At the a mean-field microkinetic model on rev-vdW-DF2 (worse than guessing on published processes) level, thermal ALD of Rh on Rh(111) using RhH(PF₃)₄ and CH₃CH(CH₃)OH (doses: 10 Pa for 2 s then 100 Pa for 10 s, with 5 s purges) (remark: this model missed its lab check; no growth of Rh, with solid C favoured; that may be false, as this functional puts deposition too far uphill; the precursor alone deposits more if its residues can form a compound; not yet steady) shows a net Rh growth per cycle (200 °C) of 0.017 atoms/nm² and a net Rh growth per cycle (300 °C) of 0.011 atoms/nm².